First-principles data

tetragonal intermetallic CrPd14Ga (space group No. 123), v_Pd^{×} (site 3 of 5), 32-atom simulation cell; r2SCAN meta-GGA (remark: doubtful); net spin magnetic moment per cell 4.408 Bohr magnetons
orthorhombic Ga3InP2As2 (space group No. 25), v_As^{×} (next to 4 Ga), 32-atom simulation cell; HSE06 hybrid DFT (remark: doubtful); net spin magnetic moment per cell 0.500 Bohr magnetons; highest spin moment of any atom 0.082 Bohr magnetons